Computed values

- ε-FeSi-type nickel monosilicide, +2% biaxial strain parallel to (001): PBE electronic DOS in a window of about ±0.2 eV centered on the Fermi energy 0.340 states/eV per atom, strain energy 3.247 meV per atom, average in-plane stress (tensile positive) 2.157 GPa
- PdSi2Ti (Pmc2_1, no. 26), -0.5% biaxial strain parallel to (100): RPBE electronic DOS in a window of about ±0.2 eV centered on the Fermi energy 0.430 states/eV per atom